DFT results

Formula; Space group; Case; Functional; Remark; Result
Zn3CdTa2N6; C2; -; PBEsol; -; low-frequency dielectric constant 24.2
ordered Ga0.5Al1.5NP; P3m1; -; r2SCAN+D3(BJ); -; computed electronic gap between occupied and empty levels 0.000 eV
In3Ga4As2Sb5; P1; neutral Sb vacancy (site 3 of 5), 28-atom cell, from the pure elements; HSE06; doubtful: it includes the strain energy of another functional's geometry; defect formation enthalpy ΔHf 3.26 eV
nickel thallium selenide (Ni2TlSe2); I4/mmm; -; LDA; -; N(E) within ~0.4 eV of EF 0.963 states/eV per atom